Simulation summary

| crystal | space group | method | share of the lattice thermal conductivity that is tunnelling between modes at 300 K by the Boltzmann equation in r2SCAN+U [%] | mean width of the phonons, as a share of their frequency, at 300 K by the Boltzmann equation in r2SCAN+U [%] |
|---|---|---|---|---|
| TaNiO4 | I41md | Boltzmann equation in r2SCAN+U | 4.71 | 1.77 |